formula  symmetry  case  functional  remark  result
Rb2KAu3Bi2  R-3m  -  GGA-PBEsol  doubtful  one-third of the trace of the high-frequency dielectric tensor 11.66; isotropically averaged refractive index n(λ → ∞) 3.415
In2Ga2As3Sb  P3m1  at 1.5 GPa  GFN1-xTB (tight binding)  -  lowest zone-center optical phonon frequency (negative if imaginary) -27.14 cm^-1
CsRbK2CdAs2  R3m  -  GGA-PBEsol  -  lowest zone-center optical phonon frequency (negative if imaginary) 29.95 cm^-1
BaPdO₃  P6₃mc  -2.4% [11-20] uniaxial strain  GGA-PBEsol  -  lowest zone-center optical phonon frequency (negative if imaginary) 82.54 cm^-1; one-third of the trace of the high-frequency dielectric tensor 5.792; isotropically averaged refractive index n(λ → ∞) 2.407
In₂GeSTe₂  Fmm2  -  GGA-PBEsol  -  D(E) averaged from about 0.4 eV below to about 0.4 eV above E_F 0.394 states/eV per atom
CuAu2Zn3  P4/mmm  -  SevenNet-0 (machine-learned potential)  -  elastic stiffness coefficient c11 106.5 GPa; elastic stiffness coefficient c12 110.8 GPa; elastic stiffness coefficient c13 115.2 GPa; elastic stiffness coefficient c33 133.6 GPa; elastic stiffness coefficient c44 13.24 GPa
SnGe₅S₂Te₄  Cm  ε = +2% along [100], all other strain components zero  rev-vdW-DF2  -  calculated E_g 0.37 eV
HHgOF  Pnma  -  vdW-DF-cx  -  m_e* 0.45 mₑ
Hg3ZnSe3Te  Pm  -  HISS  -  m_e* 0.05 mₑ
CuPt3  Pmmm  -  DFT-LDA  -  average volume per atom 13.9 Å³/atom
InGaV₂O₈  C2/m  -  r²SCAN  -  lowest zone-center optical phonon frequency (negative if imaginary) 128.6 cm^-1
K₂Ba₂BiSb  P-4m2  -  r2SCAN+D3(BJ)-ATM  without LO-TO splitting  highest phonon wavenumber at q = 0 (without LO–TO splitting) 130 cm^-1